First-principles data

| crystal | case | method | remark | core-level Ru 3d5/2 binding energy (from the Fermi level, calibrated to one measured line) [eV] | core-level Ru 3d5/2 binding-energy shift (relative to the substrate's own line) [eV] | initial-state part of the Ru 3d5/2 shift (relative to the substrate's own line) [eV] | final-state (screening) part of the Ru 3d5/2 shift (relative to the substrate's own line) [eV] |
|---|---|---|---|---|---|---|---|
| Ru(0001) (clean surface) | surface Ru atom (bonded to 9 Ru, and to Cl of the adsorbate; level with the adsorbate-free surface's top heavy atom; one of 3 alike) beside reacted SiHCl3 (split into Cl2Si (on Ru), H (on Ru) and Cl (on Ru)), areal coverage of 0.99 per square nanometer | r2SCAN ΔSCF on r2SCAN+rVV10 geometries | its lab check passed, but had no case like this; other products may be lower | 279.74 | -0.25 | -0.20 | -0.05 |